First-principles data

germanium telluride (GeTe) (space group No. 186)
functional: LDA
remark: doubtful: it includes the strain energy of another functional's geometry
ΔE relative to the B1 phase: 192.8 meV atom⁻¹

cadmium telluride (CdTe) (space group No. 139)
functional: PBE
ΔE relative to the B1 phase: 1.48 meV atom⁻¹

niobium nitride (NbN) (space group No. 186)
functional: r²SCAN
remark: doubtful
ΔE relative to the B1 phase: 187.4 meV atom⁻¹